{"formula": "Ta-V-Mn compound TaV₂Mn", "sg": "Immm, orthorhombic", "xc": "MACE-MPA-0 (machine-learned potential)", "formation energy [eV per atom]": -0.12}
{"formula": "Zn₆Te₅Se", "sg": "Cm, monoclinic", "xc": "r2SCAN", "formation energy [eV per atom]": -0.59}
{"formula": "Hf-Nb-Cr compound HfNbCr₄", "sg": "F4̄3m, cubic", "xc": "MS-B86bl", "formation energy [eV per atom]": 0.03}
{"formula": "lanthanum gallium germanide (LaGa₂Ge₂)", "sg": "I4/mmm, tetragonal", "xc": "PET-OMAD-S (machine-learned potential)", "formation energy [eV per atom]": -0.36}
{"formula": "lithium lanthanum sulfide (LiLaS₂)", "sg": "P3̄m1, trigonal", "xc": "SevenNet-0 (machine-learned potential)", "formation energy [eV per atom]": -1.76}
{"formula": "potassium chloride (KCl₂)", "sg": "C2/m, monoclinic", "xc": "RPA@r2SCAN", "remark": "doubtful: it includes the strain energy of another functional's geometry", "formation energy [eV per atom]": -1.49}
{"formula": "CrB-type NiB", "xc": "RPA@r2SCAN", "formation energy [eV per atom]": -0.16, "observed": "formation enthalpy = -46.4 kJ/mol (orthorhombic, 298 K)"}
{"formula": "KHF", "sg": "C2/m, monoclinic", "xc": "PET-MAD-S 1.6 (machine-learned potential)", "formation energy [eV per atom]": -1.91}